Calculated properties

At the r2SCAN level, a Zn atom (bonded to 4 O; 3.89 Å from the defect) at an O vacancy (charge 0; the missing O was bonded to 2 In and 1 Zn; nearest metals Zn at 1.6 Å, In at 1.9 Å, In at 1.9 Å, Ga at 3.3 Å and Zn at 3.6 Å) in a-InGaZnO₄ model prepared by cooling at 3 K/ps (remark: not checked against measurements; a learned potential made the glass; with the core hole its sign may differ) shows an initial-state Zn 1s binding-energy shift (relative to its element's mean in the defect-free film) of 0.18 eV and an initial-state Zn 1s binding-energy shift (relative to the same atom without the defect) of 0.09 eV.